Simulation summary

With r2SCAN+rVV10+SOC, we obtain for neutral interstitial N in Pd5AuCu2 (space group I4/mmm) (32-atom cell, chemical potentials of the pure elements) an E_f of 1.75 eV.
With DFT-r2SCAN, we obtain for the Mg2Sc2MnS6(110) surface (space group C2/m) (t_film = 10.4 Å) an E_surf of 0.81 J/m^2.